DFT results

1. tetragonal BMn2: r2SCAN meta-GGA magnetization M 0.0 μ_B/atom
2. CuO5TaTi (P21): r2SCAN meta-GGA magnetization M 0.0 μ_B/atom
3. wurtz-stannite Ag2CdS4Si: r2SCAN+rVV10 magnetization M 0.0 μ_B/atom
4. AlCdSbSe (Pmn21): r2SCAN+rVV10 magnetization M 0.0 μ_B/atom